SrCa3Ge2 (space group Pmc21), (110) surface, 8.5 Å film by HSEsol+SOC -> computed bandgap 0.41 eV
Zn2SnCdTe4 (space group C2/m) by PET-OMat-S (machine-learned potential) -> B0 47 GPa
MoRh2O6 (space group P4_2/mnm), point defect O_i×, 36-atom host supercell, chemical potentials taken from the elemental phases by r²SCAN -> ΔEf 2.45 eV
Ru3VGe2 (101) surface (space group P4/mmm), 11.3 Å thick film by HSE -> computed bandgap 0.00 eV